Computed values

gaseous BMe(NH2)2 (name: diamino(methyl)borane) was studied in r2SCAN-D4//ωB97X-D3(BJ) (remark: not checked against measurements), where its AIE equals 8.74 eV.
The complex formed by substitutional arsenic on the silicon site and a hydrogen interstitial in α-quartz SiO2 (P3_221, No. 154) (net spin 0 μB at charge +2 and 1 μB at charge +1) was studied in DD-r2SCAN (remark: it has rearranged away from the named sites; one charge is never the lowest (negative U); the pair isn't bound at some charges; one vibration describes it poorly; such barriers missed their lab check, and real ones can be far lower), where its Marcus barrier for electron capture in charge state +2 equals 0.30 eV, its classical hole trapping barrier from configuration-coordinate potential energy curves, defect charge +1 before capture equals 0.35 eV and its hole capture barrier from Marcus theory (initial charge state +1) equals 0.06 eV.